Ca3Ni6PdB2 [R-3m, rhombohedral] | r2SCAN | Tc with μ* = 0.10: 0.00 K | Tc with μ* = 0.16: 0.00 K
Ti4CO [I41md, tetragonal] | r2SCAN | Tc with μ* = 0.10: 0.00 K | Tc with μ* = 0.16: 0.00 K
SrCuSn2 [Cmcm, orthorhombic] | PBEsol + spin-orbit coupling | Tc with μ* = 0.10: 1.0 K | Tc with μ* = 0.16: 0.32 K
La2NiPt3Si4 [P-4m2] | PBEsol + spin-orbit coupling | Tc with μ* = 0.10: 4.7 K | Tc with μ* = 0.16: 2.5 K